gas-phase ligand exchange between MoOF4 and SiH2I2 to form MoOF3I and SiH2FI was studied in r²SCAN-D4//ωB97X-D3(BJ) (remark: not checked against measurements), where its enthalpy of reaction at 298 K equals -29.5 kJ/mol.
the Si-terminated PtSi(011) slab with Pd substituted at one Si site 3.1 Å below the surface (lattice parameters b < a < c) was studied in rev-vdW-DF2, where its Pd z-coordinate relative to the top atoms of the clean slab (positive towards vacuum) equals -2.80 Å, its off-centre displacement of the palladium atom equals 0.34 Å, its distance between Pd and the closest Si atom equals 2.49 Å, its distance between Pd and the closest Pt atom equals 2.66 Å, its q_Bader(Pd) equals -0.21 e and its maximum displacement of the host atoms equals 0.60 Å.
Within DFT-r2SCAN, an excess nitrogen atom in a-W4N (mean value for the set of cells) (remark: not checked against measurements; the glass itself settled at a saddle, which makes this unsure; exchange with the host's own atoms wasn't searched, and may be easier; a learned potential made the glass) is found to have a zero-point shift in the permeation activation energy relative to N2(g) of 0.00 eV.
a free-standing 8-cation-layer film of hexagonal P-3m1 La2O3 with (11-20) faces (reference cell for hkl: 3.9 × 3.9 × 6.1 Å, adsorbate loading per face: 2 HF per 41 Å²) was studied in r²SCAN+rVV10 (remark: not checked against measurements), where its magnitude of the cation off-centring relative to the anions, parallel to the surface, at the centre of the film equals 0.067 Å and its size of the out-of-plane polar shift between the cation and anion sublattices in the middle of the film equals 0.000 Å.
Within r²SCAN on HSE06 geometries, C on N's site next to O on N's site in h-BN (P63/mmc) (at the measured lattice, charge +1, spin 1/2, about Cs symmetry, nucleus: N with 3 B at 1.40 to 1.48 Å, 2.53 Å from the atom with the most spin) (remark: in a test radical the isotropic part was over 25% off the all-electron value) is found to have an a_iso(¹⁴N) of 2.87 MHz and a ¹⁴N anisotropic hyperfine constant b (A∥ = a + 2b) of 2.69 MHz.
Within r²SCAN ΔSCF on r²SCAN+rVV10 geometries, a surface Ge atom (bonded to 3 Ge, and to Ga of the adsorbate; 0.2 Å below the adsorbate-free surface's top heavy atom; one of 2 alike) beside reacted GaEt3 (split into C4H10Ga (on Ge) and C2H5 (on Ge)) on clean Ge(100)-p(2×2) with buckled dimers (θ = 0.78 nm⁻²) (remark: its lab check passed, but had no case like this; a 3p hole stands in for the 3d one; other products may be lower) is found to have a Ge 3d5/2 binding energy (referenced to the vacuum level of the adsorbate-free surface, calibrated to one measured line) of 33.21 eV, a Ge 3d5/2 BE shift from the substrate signal of -0.59 eV, an initial-state term of ΔE_B(Ge 3d5/2) relative to the substrate line of -0.58 eV and a Ge 3d5/2 core-level shift from the substrate line (final-state part only) of -0.01 eV.
layered hexagonal (held flat) AlN with Zr on 6.25% of the cation sites and compensating vacancies on 2.08% of the cation sites (clamped to the wurtzite phase's (0001) plane at +2% biaxial strain, one quasi-random Al44Zr3N48 cell) was studied in r²SCAN+rVV10, where its mean net Bader charge of Al equals 2.53 e, its mean net Bader charge of Zr equals 2.32 e and its mean net Bader charge of N equals -2.46 e.
the surface step Ni(CH2CHCH2)2* + H* ⟶ Ni(CH2CHCH2)* + CH3CHCH2* on NiAl(100) terminated by Al was studied in RPBE//rev-vdW-DF2 (remark: only an estimate, as no saddle converged), where its energy barrier measured from the isolated adsorbed reactants equals 0.86 eV.
An O atom (bonded to 4 Zn; 3.66 Å from the defect) at interstitial H (charge -1; as a hydroxyl; nearest metals Zn at 2.2 Å, Zn at 2.3 Å, Zn at 2.3 Å, Zn at 2.4 Å and Zn at 2.5 Å) in amorphous ternary oxide containing gallium and zinc in a mole ratio of 1 to 5 was studied in HSE06 on r²SCAN geometries (remark: such values missed their lab check; a learned potential made the glass; it may ionize in a larger cell; metals trap two of the electrons, and in HSE06 such forms are almost never as stable as charge +1), where its ¹⁷O QCC (C_Q) equals 2.08 MHz.
An ordered monolayer of the thiol C11H22S (R-SH → RS* + ½ H2, R = undec-10-enyl) on pristine Cu(100) (coverage 3.94 molecules nm⁻², 1 per surface cell) was studied in BEEF-vdW on rev-vdW-DF2 geometries (remark: this kind of calculation missed its lab check; without the metal adatoms that real thiolates bind; such changes were mostly too negative), where its work function shift ΔΦ on coating equals -1.04 eV.
An O atom (bonded to 2 In and 1 Ga; to 3 In and 1 Ga without the defect; 3.21 Å from the defect) at an O vacancy (charge +2; the missing O was bonded to 2 In and 1 Ga; nearest metals Ga at 1.9 Å, In at 2.5 Å, In at 2.8 Å, In at 3.2 Å and In at 3.6 Å) in amorphous ternary oxide containing indium and gallium in a mole ratio of 2 to 1 was studied in DFT-r2SCAN (remark: not checked against measurements; a learned potential made the glass; includes a lasting rearrangement of the glass; without the cell's charged background, about 0.2 eV higher per unit of positive charge; with the core hole its sign may differ), where its O 1s binding energy shift in the initial-state approximation, relative to the O mean in the pristine film equals -0.33 eV and its ΔE_B(O 1s, initial state) with respect to the same site in the defect-free cell equals -0.46 eV.
A C atom (in C3H6O; bonded to O and 2 C, and to C of the surface) of reacted acetone (turned into C4H9O (with CH3 from the slab, on Si)) on amorphous SiO2 with 2.1 OSiMe3 and 2.1 OH per nm² (coverage 0.69 per nm²) was studied in r²SCAN ΔSCF on r²SCAN+rVV10 geometries (remark: not checked against measurements; one small patch, and a learned potential made the glass; the surface is metastable, as it has a lower form; other products may be lower), where its core-level C 1s binding-energy shift (relative to C bonded to O and 2 C in gaseous acetone) equals -2.27 eV, its initial-state part of the C 1s shift (relative to C bonded to O and 2 C in gaseous acetone) equals -0.87 eV and its final-state (screening) part of the C 1s shift (relative to C bonded to O and 2 C in gaseous acetone) equals -1.40 eV.
A Ta_i center in tetragonal ZrSiO4 (I41/amd, No. 141) was studied in DFT-r2SCAN (remark: this charge state isn't settled), where its d_NN(Ta–O) at q = -2 equals 2.20 Å and its d_NN(Ta–O) at q = -3 equals 2.20 Å.
Within rev-vdW-DF2, the reaction Si2H6* → 2 SiH3* on Rh(211) precovered with 1.7 hfac per nm² (1.78 nm² cell, hfac: hexafluoroacetylacetonate) (remark: this method missed its lab check on clean surfaces' barriers; an adsorbed state may be short-lived; the layer has a lower arrangement that the search missed; the layer rearranges into a higher form than its reference, and a lower one may exist; the search may have missed a lower arrangement of the layer; the path may rise further; only an estimate, as no saddle converged) is found to have a transition-state energy relative to the separately adsorbed products of 4.92 eV.
Within DD-r²SCAN, a N_O center in argutite (GeO2) (total spin moment of 1 μB in the +2 charge state and 0 μB in the +1 charge state, with a metastable structure in the +2 charge state) (remark: one charge is never the lowest (negative U); from an extrapolated curve; such values missed their lab check) is found to have a ΔE_rel at q = +2, initial geometry q = +1 of 1.90 eV and a Huang–Rhys factor on the q = +2 potential energy surface, starting from the q = +1 structure of 48.
An O atom (bonded to 4 In; 3.51 Å from the defect) at interstitial H (charge -1; as a hydroxyl; nearest metals In at 2.6 Å, In at 2.7 Å, In at 2.7 Å, In at 3.0 Å and In at 3.1 Å) in amorphous In-Zn oxide (In:Zn = 5:1) was studied in DFT-r2SCAN (remark: such values missed their lab check; a learned potential made the glass; it may ionize in a larger cell; metals trap two of the electrons, and in HSE06 such forms are almost never as stable as charge +1; includes a lasting rearrangement of the glass), where its ¹⁷O QCC (C_Q) equals -2.42 MHz and its EFG asymmetry parameter η equals 0.89.
A Ga atom (bonded to 4 O; 3.36 Å from the defect) at an O vacancy with one H 2.2 Å away (charge -1; as H on metal; the missing O was bonded to 3 In and 1 Ga; the metals nearest to the vacant site are Ga at 1.6 Å, In at 2.2 Å, In at 2.5 Å, In at 2.5 Å and Ga at 3.4 Å) in amorphous In-Ga-Zn oxide (In:Ga:Zn = 2:1:2) was studied in DFT-r2SCAN (remark: not checked against measurements; a learned potential made the glass; it may ionize in a larger cell; metals trap two of the electrons, and in HSE06 such forms are almost never as stable as charge +1; without the cell's charged background, about 0.2 eV higher per unit of positive charge; with the core hole its sign may differ), where its Ga 1s binding energy shift in the initial-state approximation, relative to the Ga mean in the pristine film equals -0.41 eV and its ΔE_B(Ga 1s, initial state) with respect to the same site in the defect-free cell equals -0.27 eV.
Ti_Hf–N_i in baddeleyite-type HfO2 (charge 0, spin 1/2, about C1 symmetry, nucleus: O with 1 Ti at 2.04 Å and 2 Hf at 2.04 Å, 2.61 Å from the atom with the most spin) was studied in DD-PBE0 on HSE06 geometries (remark: this charge is never the stable one), where its isotropic part of the ¹⁷O hyperfine tensor equals -7.29 MHz, its anisotropic ¹⁷O hyperfine coupling constant b (A∥ = a + 2b) equals -3.95 MHz and its ∫(ρ↑ − ρ↓) dV over the atom's Voronoi cell equals 0.022 electrons.
Within HSE06 ΔSCF on r²SCAN+rVV10 geometries, a surface N atom (bonded to 3 H and Ga; donating 2 H bonds to N, donating an H bond to O; 0.1 Å below the adsorbate-free surface's top heavy atom) beside reacted acetic acid (split into C2H3O2 (with no bond to the surface) and H (on N)) on GaN(0001), with NH2 on three in four of the top Ga atoms and NH3 on the rest (coverage 0.95 per nm²) (remark: its lab check passed, but had no case like this; the slab has an unscreened polarization field; the slab's own field lowers the top's lines by roughly 0.2 eV against the substrate's; other products may be lower) is found to have a N 1s binding energy (referenced to the vacuum level of the adsorbate-free surface, calibrated to one measured line) of 403.47 eV and a N 1s BE shift from the substrate signal of 2.42 eV.
Interstitial Mn in zinc-blende ZnS (F-43m) was studied in DD-RSH-CAM (remark: a lower state may be missing; this method missed its lab check on levels), where its ZPL energy for hole capture by the +1 charge state equals 3.31 eV, its Franck–Condon shift for hole capture at charge +1 equals 1.14 eV, its avg. phonon energy (h⁺ capture at q = +1) equals 25 meV, its Huang–Rhys factor S (lower bound, hole capture, q = +1) equals 45.3, its classical hole capture barrier from the configuration coordinate diagram (initial charge +1) equals 1.03 eV and its PL peak position for radiative hole capture by the +1 charge state equals 2.17 eV.
Within DFT-r2SCAN, an excess boron atom in a-Al60Ti40 (in one cell, at the highest saddle of the easiest endless path, with nearby atoms Ti 2.08, Al 2.10, Al 2.13, Ti 2.14, Ti 2.14 Å away) (remark: a learned potential made the glass) is found to have a partial atomic volume Ω_B (rough estimate) of 10.8 Å3, a ΔM_tot upon adding one B atom of -1.93 μB and a largest single-atom displacement in the host matrix (species: Ti) of 0.61 Å.
Mg-doped monoclinic Hf0.5Zr0.5O2 (P21/c) with Mg on 6.25% of cation sites and charge-compensating vacancies on 3.12% of O sites (coherent with the (111) plane of the polar phase at +2% biaxial strain, in its own most stable orientation, one SQS supercell (Hf15Zr15Mg2O62)) was studied in r²SCAN+rVV10 (remark: not checked against measurements), where its energy referenced to the polar Pca21 film equals 3.5 meV per formula unit.
Within r²SCAN+rVV10, one N2 molecule in a-SiOₓ (x = 1.75, Si40O70 model) (at one cell's bottleneck, in a ring of 7 Si and 6 O atoms, centred 2.13 Å from the nearest atom of the undisturbed glass, closest contact N to O 2.56 Å) (remark: not checked against measurements; the glass is a bond-switching model) is found to have a percolation barrier for permeation through the glass, measured from the free gas of 1.17 eV, an energy barrier for diffusion along the easiest path through the glass (highest point minus lowest-energy site) of 1.50 eV and a ΔE_ZPE for the barrier to permeation of 0.06 eV.
a 4-atom Mn cluster on bare C54-TiSi2(001) (unreacted with the surface) was studied in DFT-PBEsol (remark: the same calculation in r2SCAN+rVV10 missed its lab check; rests on an intact structure that is metastable against reacting with the surface; its magnetic state differs between methods; the thin slab distorts; the surface is metastable, as it has a lower form), where its energy difference between heaped or upright and flat-lying structures (former minus latter) equals 1.21 eV.
Within transition-state theory on r²SCAN+rVV10, the reaction Na-O + H2 → Na-H + H-O of one molecule with one Na-O bond in Na2Si2O5 in the amorphous state (at one 2.34 Å bond picked for a low transition state and for a low product, with the attacked Na bonded to 4 O, and the leaving O to 1 Si and 3 Na at angles of 101°, 104° and 135° to the bond) (remark: not checked against measurements; a learned potential made the glass; other bonds change too; the attacked bond doesn't fully break; no tunnelling or back reaction) is found to have a log10 of the frequency factor in s⁻¹ at 25 °C, zero-point term included of 11.5, a log10 of the frequency factor in s⁻¹ at 400 °C, zero-point term included of 11.7 and a log10 of the frequency factor in s⁻¹ at 900 °C, zero-point term included of 11.7.
Within DFT-HSE06, an O-vacancy defect near the HfO2(100) (orthorhombic)/SiO2 (amorphous) interface (depth 4.5 Å in o-HfO2 (from interface 1), 3-fold Hf-coordinated site) (remark: one site in one model) is found to have a spin-only total magnetic moment of the supercell, charge state -1 of 1 μB, a smallest Hf-Hf interatomic distance across the vacant site (charge state -1) of 3.40 Å and a maximum Hirshfeld spin moment on a single atom (Hf), charge state -1 of 0.31 μB.
an individual titanium atom adsorbed on the (111) surface of iridium under an equibiaxial compressive strain of 3% was studied in r²SCAN+rVV10 (remark: not checked against measurements), where its lowest hopping diffusion barrier equals 0.350 eV.
cubic AlNb3 (Pm-3n, No. 223) was studied in PBEsol + non-self-consistent spin-orbit coupling on rescaled r²SCAN geometries (remark: not checked against measurements), where its bulk ballistic conductance per unit area along [10-1] at 300 K equals 0.935 ×10¹⁵ S/m².
Within DFT-r2SCAN, R3m InGaZnO4 with Br substituted for 1.56% of the O atoms (7.7×10²⁰ cm⁻³) (layered crystal, Ga and Zn never sharing a layer, neutral dopant supercell, site bonded to 1 Ga and 3 Zn, cell not relaxed after doping (undoped r2SCAN lattice), no spin-orbit) (remark: not checked against measurements) is found to have a free-electron-to-donor ratio n/N_D of 1.
Ca-for-Zn substitution at the (21-30) 180° domain wall of wurtzite-structure ZnO (an IDB* broken by a kink at every 2.5 cells, which steps forward by shifting these kinks along, carrying one defect of charge 0 on every 89 Å² of wall) was studied in r²SCAN+rVV10, where its shortest Ca bond length at the most stable site at the domain wall equals 2.18 Å, its Bader charge on Ca at the lowest-energy domain-wall site equals 1.54 e, its minimum Ca bond length in the lower-energy domain equals 2.18 Å and its Q_B(Ca), lower-energy domain equals 1.54 e.
The reaction CH3* + H* → CH4(g) (recombinative desorption) at two bonded surface atoms (Ga-CH3 and N-H) on otherwise clean (10-10)-oriented Al0.5Ga0.5N surface (1.27 nm² surface cell) was studied in rev-vdW-DF2//r²SCAN+rVV10 (remark: r2SCAN+rVV10 missed its lab check on barriers; one random arrangement of the alloy), where its reaction barrier equals 2.30 eV and its reverse barrier from the adsorbed products equals 1.04 eV.
Within DFT-PBEsol, antipolar orthorhombic (Pbca) Hf0.5Zr0.5O2 with S on 6.25% of the anion sites (stress-free, Hf16Zr16O60S4 SQS supercell, one configuration) (remark: not checked against measurements) is found to have a smallest pseudocubic lattice constant of 5.071 Å, a median of the three pseudocubic lattice parameters of 5.097 Å and a longest pseudocubic lattice constant of 5.306 Å.